Computed values

Task: estimate the rVV10 result for a vanadium-for-Ta substitution (site 2 of 2) in trigonal ordered TaW0.5Mo0.5Se4 in P3m1 (1 out of 6).
Answer: a-axis length 3.420 Å, c lattice constant 26.12 Å, avg. dopant–NN distance (6 neighbors) 2.561 Å and ΔV_atom/V_atom -0.484 %

Q: What does r²SCAN+rVV10 give for orthorhombic LaNi2SbC in Cmcm?
A: The average volume per atom is 17 Å3/atom.

Q: What does DFT-r2SCAN give for ZnCu2Ag12 in Immm?
A: The crystal density is 10.08 g/cm3, the mean nearest-neighbour (NN) spacing is 2.792 Å, the mean Cu–neighbor distance (12 nearest neighbors) is 2.812 Å and the mean Zn–neighbor distance (12 nearest neighbors) is 2.831 Å.

Task: estimate the r²SCAN+SOC result for rhombohedral ordered In0.2Ga0.8P0.2Sb0.8(11-20) surface in R3m (6.4 Å thick layer).
Answer: ionization energy 4.9 eV

Q: What does DFT-r2SCAN give for CsRb2Au3SbAs in Cm?
A: The strong-absorption edge at α = 10 × 10⁴ cm⁻¹ is 2.070 eV, the reflectance R at λ = 589 nm is 37.64 %, the refractive index at a wavelength of 589 nm is 4.093, the imaginary part of the refractive index at 589 nm is 0.564, the refractive index at a wavelength of 193 nm is 1.319 and the imaginary part of the refractive index at 193 nm is 1.190.

Q: What does DFT-HSE06 give for tetragonal K4AgCl5(100) surface in I4 (14.3 Å thick layer)?
A: The ionization energy is 6.2 eV.

Task: estimate the r²SCAN-L result for Cd2SPo in I-42d.
Answer: ΔEf -0.5 eV per atom

Q: What does DFT-r2SCAN give for a Sb-for-Ge substitution in hexagonal Sc2GeTe in P63/mmc (1 out of 8)?
A: The substitutional energy is -0.4 eV.

Q: What does vdW-DF-C09 give for a Se-for-Cu substitution in T′-lanthanum cuprate in I4/mmm (1 out of 5) (remark: doubtful: it includes the strain energy of another functional's geometry)?
A: The substitutional energy is 0.5 eV.

Q: What does DFT-r2SCAN give for monoclinic Ta2Pd4AgHg2 in C2/m?
A: The mean density of states in a window of roughly ±0.4 eV centred on EF is 0.593 states/eV per atom.

Q: What does DFT-HSE06 give for a N-for-C substitution (site 1 of 3) in rhombohedral Nb2V2C3 in R3m (1 out of 12)?
A: The substitutional energy is -1.0 eV.

Q: What does SOGGA11 give for a Pb-for-Ge substitution in tetragonal MnGaGe in P4/nmm (25% Pb substitution)?
A: The mean density of states in a window of roughly ±0.4 eV centred on EF is 0.697 states/eV per atom, the degree of spin polarisation around EF is -7.53 %, the total magnetic moment per cell is 9.22 μ_B and the largest on-site spin moment is 2.397 μ_B.